Simulation summary

La4ScMg3 (P4/mmm); r²SCAN; plasma energy: 2.72 eV; rms Fermi velocity ⟨v_F²⟩^(1/2): 2.88 ×10⁵ m/s; interconnect figure of merit ρλ: 21.3 ×10⁻¹⁶ Ω m²; smallest intraband plasma frequency: 1.83 eV; Drude plasma energy (maximum over directions): 3.07 eV; product of resistivity and electron mean free path along the most favourable axis: 16.9 ×10⁻¹⁶ Ω m²
Pt4RhZn5 (P4/mmm, tetragonal); r²SCAN; plasma energy: 5.32 eV; rms Fermi velocity ⟨v_F²⟩^(1/2): 7.29 ×10⁵ m/s; interconnect figure of merit ρλ: 14.0 ×10⁻¹⁶ Ω m²; smallest intraband plasma frequency: 4.63 eV; Drude plasma energy (maximum over directions): 5.63 eV; product of resistivity and electron mean free path along the most favourable axis: 11.7 ×10⁻¹⁶ Ω m²
In2IrZn (P63/mmc, hexagonal); r²SCAN; plasma energy: 5.02 eV; rms Fermi velocity ⟨v_F²⟩^(1/2): 9.12 ×10⁵ m/s; interconnect figure of merit ρλ: 18.0 ×10⁻¹⁶ Ω m²; smallest intraband plasma frequency: 3.55 eV; Drude plasma energy (maximum over directions): 5.61 eV; product of resistivity and electron mean free path along the most favourable axis: 14.6 ×10⁻¹⁶ Ω m²
Rh2SnS3 (P-3m1); r²SCAN; plasma energy: 1.65 eV; rms Fermi velocity ⟨v_F²⟩^(1/2): 3.67 ×10⁵ m/s; interconnect figure of merit ρλ: 69.7 ×10⁻¹⁶ Ω m²; smallest intraband plasma frequency: 1.55 eV; Drude plasma energy (maximum over directions): 1.69 eV; product of resistivity and electron mean free path along the most favourable axis: 66.3 ×10⁻¹⁶ Ω m²
CaGeNi (P4/nmm, tetragonal); r²SCAN; plasma energy: 4.14 eV; rms Fermi velocity ⟨v_F²⟩^(1/2): 4.20 ×10⁵ m/s; interconnect figure of merit ρλ: 12.6 ×10⁻¹⁶ Ω m²; smallest intraband plasma frequency: 2.75 eV; Drude plasma energy (maximum over directions): 4.68 eV; product of resistivity and electron mean free path along the most favourable axis: 9.77 ×10⁻¹⁶ Ω m²
Al4CuRhSr2 (Amm2, orthorhombic); r²SCAN; plasma energy: 3.78 eV; rms Fermi velocity ⟨v_F²⟩^(1/2): 5.30 ×10⁵ m/s; interconnect figure of merit ρλ: 19.5 ×10⁻¹⁶ Ω m²; smallest intraband plasma frequency: 3.15 eV; Drude plasma energy (maximum over directions): 4.34 eV; product of resistivity and electron mean free path along the most favourable axis: 15.5 ×10⁻¹⁶ Ω m²
Cu3Ni2Sr (P6/mmm, hexagonal); r²SCAN; plasma energy: 4.37 eV; rms Fermi velocity ⟨v_F²⟩^(1/2): 5.01 ×10⁵ m/s; interconnect figure of merit ρλ: 13.7 ×10⁻¹⁶ Ω m²; smallest intraband plasma frequency: 4.36 eV; Drude plasma energy (maximum over directions): 4.38 eV; product of resistivity and electron mean free path along the most favourable axis: 13.6 ×10⁻¹⁶ Ω m²
Mg2FeCoGe2 (Ibam); r²SCAN; plasma energy: 2.18 eV; rms Fermi velocity ⟨v_F²⟩^(1/2): 3.40 ×10⁵ m/s; interconnect figure of merit ρλ: 37.4 ×10⁻¹⁶ Ω m²; smallest intraband plasma frequency: 1.75 eV; Drude plasma energy (maximum over directions): 2.41 eV; product of resistivity and electron mean free path along the most favourable axis: 30.1 ×10⁻¹⁶ Ω m²